First-principles data

When the cyclo-CCHCHCHCHCH adsorption structure on W(110) is calculated with RPBE//rev-vdW-DF2 (remark: the same calculation in rev-vdW-DF2 missed its lab check), the ΔEf [CH4(g)/H2(g) reference] is 6.62 eV. When a 2Si+1Ga-backed N dangling-bond trap near Si3N4 on polar-face Al0.25Ga0.75N (1.1 Å into the amorphous Si3N4 from interface 1, the metal face, (0001), of Al0.25Ga0.75N against Si3N4, total charge 0, reaction: N-H + H′2 → N-H′ + HH′) is calculated with HSE (remark: one path at one site in one model; an end point may not be fully relaxed; the path dips below its start; not checked against measurements), the reaction energy is -0.20 eV. When a Zn atom (with a share of the trapped electrons; neighbours O at 2.02, 2.05 and 2.12 Å; nearest metal Ga at 2.34 Å; 1.62 Å from the defect) at an O vacancy (charge 0; the missing O was bonded to 1 Ga and 2 Zn; nearest metals Ga at 1.5 Å, Zn at 1.6 Å, Zn at 2.6 Å, Ga at 2.9 Å and Zn at 3.7 Å) in amorphous 1:3:6 indium-gallium-zinc oxide is calculated with r²SCAN (remark: a learned potential made the glass; includes a lasting rearrangement of the glass), the sphere-projected s population difference for the same atom (defective minus defect-free) is 0.09. We ran RPBE on r2SCAN geometries on W impurity in cobalt disilicide (#225) (Δμi ≤ 0 and vacancy E_f ≥ 0 as the only bounds on the rich limits, no limits from other compounds) (remark: not checked against measurements) and found that its activation energy for interstitial diffusion at equilibrium under Co-rich conditions, referenced to the most stable site is 3.42 eV and its activation energy for interstitial diffusion at equilibrium under Si-rich conditions, referenced to the most stable site is 2.92 eV. We ran GGA-PBEsol on interstitial F at the Σ7 (321)[-111] symmetric tilt grain boundary in CsCl-type RuAl (with 1.0 solute atoms per square nanometre) (remark: not checked against measurements) and found that its segregation energy relative to the equivalent site in bulk RuAl (negative if bound), most stable site is -2.21 eV. We ran HSE06-D3(BJ)//r2SCAN+rVV10 on the reaction C6H6N* + H* → aniline at a full inhibitor layer of aniline (bound by aniline + OH* → C6H6N* + H2O; 3.6 per nm²) on wurtzite CoO(0001) with 5.7 bridging OH per nm² (a model of native cobalt oxide) (1.40 nm² supercell) (remark: r2SCAN+rVV10 missed its lab check on layers' densities and losses) and found that its energy of reaction to the adsorbed products is 0.74 eV. We ran RPBE//rev-vdW-DF2 on the reaction CCO* → CO* + C* on Ir(111) and found that its activation barrier relative to the adsorbed reactant is 0.55 eV. We ran HSE06 (partly with r2SCAN force constants) + T-matrix on a F atom occupying an As lattice site (FAs) in cubic indium monoarsenide (#216) (q = +2, F displaced from the lattice site after relaxation) (remark: not checked against measurements; the defect's scattering is probably a little low; a weak resonance can come from the cell's size) and found that its phonon frequency at the scattering resonance is 2.5 THz. We ran HISS on an As atom occupying a Si lattice site (AsSi) in alpha-quartz silicon(IV) oxide (#154) (net spin moment: 1 μB for charge 0, 0 μB for charge -1) (remark: one charge is never the lowest (negative U); such barriers missed their lab check, and real ones can be far lower) and found that its classical barrier to electron trapping by the defect in charge state 0, from configuration-coordinate curves is 0.43 eV, its Marcus barrier height for electron trapping at the defect with charge 0 is 0.57 eV and its Marcus activation energy for hole capture by the defect in charge state -1 is 1.40 eV. When tetragonal HfO2 (P42/nmc) whose cation sites are 6.25% Al and 3.12% Ti and whose O sites are 1.56% vacant for charge compensation (0 GPa, Hf29Al2TiO63 quasirandom supercell, single configuration) is calculated with r2SCAN+rVV10 (remark: the tetragonal cell is distorted, and is tetragonal only on average), the average Z*_Born(Al) is 3.12 e, the average Z*_Born(Hf) is 5.18 e, the average Z*_Born(Ti) is 5.18 e and the average Z*_Born(O) is -2.56 e. We ran r2SCAN+rVV10 on the reaction Si3H8(g) + H* → SiH3* + Si2H6(g) (exchange with a surface group; the molecule's Si atom gives one of its own H atoms to the leaving group, and takes the surface's) at a surface Ge atom on H-terminated Ge(001)-(2×1) (2.56 nm² surface cell) and found that its lower bound on the imaginary frequency of the transition state is 72 1/cm. We ran RPBE//rev-vdW-DF2 on the reaction N2* → 2 N* on Si/Ti-terminated C54-TiSi2(131) (axes a < b < c) (remark: not checked against measurements) and found that its surface reaction energy ΔE, each adsorbate in its own cell is -2.24 eV. We ran HSE06 on r2SCAN geometries on the embedded four-layer slab with hexagonal stacking on (111) in carborundum (#216) (two interfaces together, periodic repeat of 55 Å) (remark: not checked against measurements) and found that its theoretical band gap of the perfect crystal is 2.226 eV. We ran r²SCAN on the asymmetric 61° (1 -1 0 1)/(8 -3 -5 -7) grain boundary in hcp Ru and found that its largest interstitial site radius, center to nearest nucleus is 2.19 Å. We ran r2SCAN-D4//ωB97X-D3(BJ) on gaseous Li(OH) (name: hydroxolithium) (remark: not checked against measurements; more diffuse functions might bind the anion more) and found that its adiabatic EA is 0.27 eV and its vertical electron detachment energy of the anion is 0.26 eV. We ran r2SCAN + SOC on W2N (I41/amd) (r2SCAN structure) (remark: the lattice has imaginary phonons at 295 K in one or more functionals) and found that its (ρ₀λ)_a, constant mean free path is 8.38 ×10⁻¹⁶ Ω m², its ρλ along the c axis at constant λ is 11.3 ×10⁻¹⁶ Ω m² and its resistivity × mean free path (constant MFP, based on direction-averaged conductivity) is 9.16 ×10⁻¹⁶ Ω m². We ran harmonic transition-state theory on rev-vdW-DF2 on the loss of one F atom from adsorbed AlClF2 to the Al/Ir-terminated IrAl(110) surface, leaving AlClF* and F* (remark: this method missed its lab check on barriers) and found that its log10 of the forward rate constant in s⁻¹ at 200 °C is 5.4, its log10 of the forward rate constant in s⁻¹ at 300 °C is 6.8, its log10 of the forward rate constant in s⁻¹ at 400 °C is 7.7, its log10 of the reverse reaction rate per site in s⁻¹ at unit coverages and 300 °C is 11.6 and its reactive sticking coefficient at 300 °C (log10) is 0.0. When ZrPtAl intermetallic (#189) (r2SCAN-optimized geometry) is calculated with r2SCAN + SOC + Boltzmann transport with a constant relaxation time (remark: the same calculation in r2SCAN missed its lab check on Hall coefficients for a constant mean free path; so anisotropic that a polycrystal's value can lie far from the mean), the weak-field ordinary Hall coefficient at 295 K with the magnetic field along the a axis is 4.26 ×10⁻¹⁰ m³/C, the low-field ordinary Hall coeff. (295 K, B ∥ c, n-type negative) is 16.8 ×10⁻¹⁰ m³/C and the ordinary ⟨RH⟩ (295 K, B → 0, orientation average) is 8.45 ×10⁻¹⁰ m³/C. When cation-anion co-doped ZrO2 (Y on 12.5% of metal sites, F on 6.25% of anion sites) in the antipolar orthorhombic Pbca phase (0 GPa, Zr28Y4O60F4 quasirandom supercell, single configuration) is calculated with GGA-PBEsol (remark: not checked against measurements), the energy relative to the polar orthorhombic Pca2_1 phase is -8.8 meV per formula unit. When the oxidative attack of H2O2 on the In–As bond of the In(OH)2(H2O)–AsH2 cluster model of InAs in water (3 extra explicit H2O, [etchant] = 1 M, multistep oxidation, not the lowest path found) is calculated with PBE0-D3(BJ)/SMD//B3LYP-D4 (remark: this method missed its lab check; the metal has fewer neighbors than in many solids, so may react far more easily than its film; the metal may hold too few waters; ωB97M-V's barriers on metals are below measured ones), the Gibbs energy of activation at 25 °C taken as the largest increase from the reactants or any preceding minimum is 109.2 kJ mol⁻¹. We ran transition-state theory on r2SCAN-D4//PBE0-D3(BJ) with Lindemann falloff on the gas-phase reaction Al(N(CH3)2)2(CH3) → AlH(N(CH3)2)(CH3) + CH3NCH2 (remark: the same calculation in ωB97M-V missed its lab check on main-group rates; the saddle lies below the separated products) and found that its base-10 logarithm of the reaction rate constant in s⁻¹ at 300 °C in N2 at 100 Pa is -1.6. We ran r²SCAN on wurtzite-type AlN with zinc substituted on 8.33% and hafnium on 8.33% of the cation sites (single-domain (0001) epitaxial film, +2% biaxial strain, alloy modeled by one Al40Zn4Hf4N48 SQS) (remark: not checked against measurements) and found that its second-order elastic constant C11 is 331 GPa, its second-order elastic constant C12 is 116 GPa, its second-order elastic constant C13 is 110 GPa, its second-order elastic constant C33 is 270 GPa and its second-order elastic constant C44 is 116 GPa. When the dissociative attachment process e + SbO(OH)2 → O⁻ + Sb(OH)2 in the gas phase is calculated with B2GP-PLYP-D3(BJ)//ωB97X-D3(BJ) (remark: not checked against measurements), the Eth (thermochemical, 0 K) is 1.77 eV. We ran PBE0-D3(BJ)/SMD//B3LYP-D4 with 12 explicit outer waters on the aqueous half-reaction [Cu(C2H6O7P2)(H2O)3] + e⁻ ⇌ [Cu(C2H6O7P2)(H2O)2]⁻ + H2O (ligand, in any protonation state: 1-hydroxyethane-1,1-diphosphonate) (remark: the method's mean absolute error on like measurements is 0.19 V) and found that its E⁰ vs. standard hydrogen electrode is 0.20 V. When a free-standing (110) slab of monoclinic (P21/c) Hf0.5Zr0.5O2 with 10 cation layers (alternating Hf and Zr planes, bare surfaces) is calculated with r2SCAN+rVV10 (remark: not checked against measurements), the bond length averaged over cation layer 7 counting inward from the surface with the higher vacuum level E_vac is 2.132 Å, the bond length averaged over cation layer 8 counting inward from the surface with the higher vacuum level E_vac is 2.126 Å, the bond length averaged over cation layer 9 counting inward from the surface with the higher vacuum level E_vac is 2.130 Å and the bond length averaged over cation layer 10 counting inward from the surface with the higher vacuum level E_vac is 2.072 Å. When the deprotonation of [WO2F(OH)(H2O)2] to [WO2F(OH)2(H2O)]⁻ and H⁺ in aqueous solution is calculated with LC-ωPBE-D3(BJ)/SMD//B3LYP-D4 with no outer waters and a literature proton hydration energy (remark: the same calculation in ωB97M-V/SMD missed its lab check; the method's mean absolute error on like measurements is 4.1 log units), the pK_a at 25 °C is 3.4. When methylsilane adsorbed on amorphous HfO2 with 6.7×10¹⁴ OH/cm² (1.19 nm² surface unit cell, gas-phase pressure of 10 Pa) is calculated with transition-state theory on optB88-vdW//r2SCAN+rVV10 (remark: not checked against measurements; one patch of a glass that a learned potential made), the log10 θeq of the intact molecule at 250 °C, neglecting reactions is -6.0. We ran DFT-LDA on the 4-formula-unit SrTiO3 perovskite supercell with 1 Zr substituted for Ti ((110) epilayer with 0% biaxial strain, sp. gr. P1, pseudocubic a ≤ b) (remark: not checked against measurements; for one orientation of the dopants) and found that its lattice constant a is 3.895 Å, its unit-cell dimension b is 3.913 Å, its c-axis lattice constant is 3.908 Å, its formula unit volume Vfu is 59.57 Å^3, its mean interoctahedral B–X–B bond angle is 165.1 ° and its max(abs(α − 90°), abs(β − 90°), abs(γ − 90°)) is 0.2 °. When the aqueous Si(OH)3-Cl + OH⁻ reaction (Si-Cl bond broken) (with 3 extra water molecules treated explicitly, 1 mol L⁻¹ etchant, direct pathway involving no adduct) is calculated with DLPNO-CCSD(T)/CBS//B3LYP-D4 plus ωB97M-V/SMD solvation (remark: this method missed its lab check), the ΔG(separated reactants → reactant complex) at 25 °C is -30.1 kJ mol⁻¹, the free-energy barrier from the separated reactants at 25 °C for forming Si–O and breaking Si–Cl with 2 H transfers is 10.8 kJ mol⁻¹ and the Gibbs free energy of the product complex relative to the separated reactants at 25 °C is -120.8 kJ mol⁻¹. When the gas-phase EI fragmentation SnClBr2 + e⁻ → [SnClBr]⁺ + Br + 2e⁻ is calculated with CCSD(T)//ωB97X-D3(BJ) (remark: not checked against measurements), the Eth (thermochemical, 0 K) is 11.06 eV. When wurtzite AlN with Mg on 16.7% of the cation sites and Ti on 16.7% of the cation sites ((0001) film at 0% biaxial strain, one quasi-random Al32Mg8Ti8N48 cell) is calculated with r2SCAN+rVV10, the density (ρ) is 3.324 g/cm³, the effective frequency of polar phonons polarised perpendicular to c is 627 1/cm and the effective frequency of polar phonons polarized along c is 549 1/cm. When Cl elimination from adsorbed cyclo[CH(SiCl)CHCHCHCH] to adsorbed cyclo[CH(Si)CHCHCHCH] plus adsorbed Cl on the Si-terminated NiSi2(111) surface is calculated with rev-vdW-DF2 (remark: not checked against measurements), the surface reaction energy ΔE, each adsorbate in its own cell is -0.05 eV.